Computed values

Within mTASK, BaAu2TiTe4 (I222) (remark: doubtful) is found to have a mean electron mass of 1.19 m_e.
Within mTASK, Rb2GeCl2Br4 (C2/m) is found to have a mean electron mass of 0.62 m_e.
KZrNO5 (C2/c) was studied in r2SCAN+D3(BJ)-ATM, where its mean electron mass equals 0.98 m_e.
CsKH2I4 (I422) was studied in LDA, where its mean electron mass equals 0.29 m_e.
Rb2TlTaSe4 (I-42m) was studied in PBEsol, where its mean electron mass equals 0.99 m_e.
Within r²SCAN, TlInCl4Br2 (P1) is found to have a mean electron mass of 0.83 m_e.
Within HLE17, PbBi2ZrO6 (R3) is found to have a mean electron mass of 1.00 m_e.
Within PBEsol, LiTaN2 (I-42d) is found to have a mean electron mass of 0.49 m_e.
Within MS1, La2TaNbS8 (C2) is found to have a mean electron mass of 0.58 m_e.
Within r²SCAN, calcium indate (CaIn2O4) (P21/m) is found to have a mean electron mass of 0.33 m_e.
ZnBAlS4 (I-4) was studied in PBEsol, where its mean electron mass equals 0.80 m_e.
Rb2ZnO2 (I4/mmm) was studied in EV93, where its mean electron mass equals 0.60 m_e.
Within PBEsol, Na2Li2ZrO4 (C2/m) is found to have a mean electron mass of 0.60 m_e.
LuSc2InGaN5 (Imm2) was studied in r²SCAN, where its mean electron mass equals 0.77 m_e.
strontium phosphide (Sr3P2) (C2/m) was studied in r²SCAN, where its mean electron mass equals 0.25 m_e.
NaLaTe2 (R-3m) was studied in LDA, where its mean electron mass equals 0.39 m_e.
Within r²SCAN, B2NP (P-4m2) is found to have a mean electron mass of 0.32 m_e.
Within SCAN+rVV10, Mg4SO3 (Amm2) is found to have a mean electron mass of 0.34 m_e.
Within HISS, AlB3As2P2 (Fmm2) is found to have a mean electron mass of 0.31 m_e.
Cu2AlInSeSTe2 (P1) was studied in r²SCAN, where its mean electron mass equals 0.13 m_e.
CsLaO2 (R3m) was studied in PBEsol, where its mean electron mass equals 0.56 m_e.
Ba6ZrS8 (Fm-3m) was studied in PBEsol, where its mean electron mass equals 0.57 m_e.
LiHfIrSn (F-43m) was studied in PBEsol, where its mean electron mass equals 6.33 m_e.
Within r²SCAN, HfSi3C4 (P-4m2) is found to have a mean electron mass of 0.37 m_e.
PtSeSO8 (Cm) was studied in r2SCAN+D3(BJ) (remark: doubtful: it relaxed to a cell whose proportions differ from the given one's by over 8%), where its mean electron mass equals 2.11 m_e.
CuAlSnS4 (I-4) was studied in r²SCAN, where its mean electron mass equals 0.28 m_e.
Within LDA, Li2LaAlO4 (I-42m) is found to have a mean electron mass of 0.89 m_e.
SrAl2TiO6 (R-3) was studied in PBEsol, where its mean electron mass equals 2.33 m_e.
Ba2HgS2Br2 (C2/m) was studied in r²SCAN, where its mean electron mass equals 0.55 m_e.
Within TM, MgB2SiO6 (R-3) is found to have a mean electron mass of 1.32 m_e.
Be2Zn3S4Se (I-4m2) was studied in PBEsol, where its mean electron mass equals 0.48 m_e.
Within LDA, MgTl2O2 (R-3m) is found to have a mean electron mass of 0.35 m_e.